DFT results

HSE06 hybrid DFT gives BeInAlSe4 (I-4) a calculated widest gap near the Fermi level of 2.544 eV and a calculated gap between filled and empty levels of 2.544 eV.
rMS-RPBEl gives PbBrI (Pnma) a calculated band gap of 2.88 eV.
r2SCAN+SOC gives a nanosheet of PtPdSe4 (#12) (2 layers) a density of states within about 0.2 eV of the Fermi level of 0.216 states/eV per atom.
DFT-LDA gives InB2P2As (#156) a density of states within about 0.2 eV of the Fermi level of 0.171 states/eV per atom.
HSE06 hybrid DFT gives the (100) surface of Cd5Se3Te2 (I-4m2) (4.4 Å film) an electron affinity of 3.44 eV.
HISS gives a (10-10) slab of IrAlF6 (#148) (7.1 Å film) a calculated smallest direct gap of 3.433 eV.
r2SCAN meta-GGA predicts that a (0 0 1) slab of YbFe4Ge2 (#136) (9.4 Å film) (remark: 4f moments left out) has a net magnetic moment of 1.42 μB per atom.
HSE06 hybrid DFT predicts that a (1 1 0) slab of KAlTi2O6 (#15) (13.5 Å film) has a calculated smallest direct gap of 5.623 eV.